Computed values

At the HSE06 on r2SCAN geometries level, 4H-SiC (P63mc) at a substitutional Ga doping level of 7.6×10²⁰/cm³ (1.56% of C lattice sites) (ordered neutral h-site dopants, 4 Si neighbors, undoped-host lattice (r2SCAN), site sym. 3m, w/o SOC) (remark: not checked against measurements; another form is close in energy, and other methods may prefer it) shows a calculated bandgap shift upon doping, measured between the host-like band edges of 0.127 eV.
At the r²SCAN level, tetragonal SnO2 (P42/mnm) with 6.25% of the Sn atoms replaced by Hf (1.7×10²¹ cm⁻³) (periodic charge-neutral doping, pristine r2SCAN lattice constants, SOC not included) (remark: the same calculation in HSE06 missed its lab check) shows a calculated bandgap shift upon doping, measured between the host-like band edges of 0.238 eV.
At the r²SCAN level, Al-doped InGaZnO4 (R3m, 6.25% of Ga sites, 7.7×10²⁰ cm⁻³) (Ga/Zn layer-ordered crystal, periodic neutral dopants, pristine r2SCAN cell, no SOC) (remark: the same calculation in HSE06 missed its lab check) shows a calculated bandgap shift upon doping, measured between the host-like band edges of 0.032 eV.
At the TASK on r2SCAN geometries level, tetragonal SnO2 (P42/mnm) with 2.08% of the O atoms replaced by Cl (1.1×10²¹ cm⁻³) (periodic doping, neutral dopants in a C2v configuration, cell held at the pristine r2SCAN size and shape, no spin-orbit interaction) (remark: the same calculation in HSE06 missed its lab check; another form is close in energy, and other methods may prefer it) shows a calculated bandgap shift upon doping, measured between the host-like band edges of -0.021 eV.
At the LAK on r2SCAN geometries level, Bi-substituted SiGe (F-43m, Si-site dopant fraction 6.25%, dopant concentration 1.5×10²¹ cm⁻³) (ordered alloy, neutral dopants in a periodic supercell, undoped r2SCAN lattice parameters, without SOC) (remark: the same calculation in HSE06 missed its lab check) shows a calculated bandgap shift upon doping, measured between the host-like band edges of -0.123 eV.
According to LAK on r2SCAN geometries, La-substituted ZnO (P63mc, Zn-site dopant fraction 2.78%, dopant concentration 1.2×10²¹ cm⁻³) (periodic charge-neutral doping, pristine r2SCAN lattice constants, SOC not included) (remark: the same calculation in HSE06 missed its lab check) has a calculated bandgap shift upon doping, measured between the host-like band edges of 0.071 eV.
At the TASK on r2SCAN geometries level, Br-substituted β-Ga2O3 (C2/m, Br on O sites, Br/(Br+O) = 2.78 at.%, 1.6×10²¹ cm⁻³) (periodic array of neutral dopants, site beside 3 Ga (1 of them tetrahedral), at the undoped r2SCAN lattice, no spin-orbit coupling) (remark: the same calculation in HSE06 missed its lab check; forms that distort the whole host were lower) shows a calculated bandgap shift upon doping, measured between the host-like band edges of -0.142 eV.
At the r²SCAN level, Si (Fd-3m) with C on 1.56% of the Si sites (7.7×10²⁰ cm⁻³) (periodic array of neutral dopants, at the undoped r2SCAN lattice, no spin-orbit coupling) (remark: the same calculation in HSE06 missed its lab check) shows a calculated bandgap shift upon doping, measured between the host-like band edges of -0.005 eV.